First-principles data

Ge (P43212) was studied in optB86b-vdW, where its calculated largest Eg near the Fermi energy equals 0.302 eV and its calculated energy gap between occupied and unoccupied states equals 0.302 eV.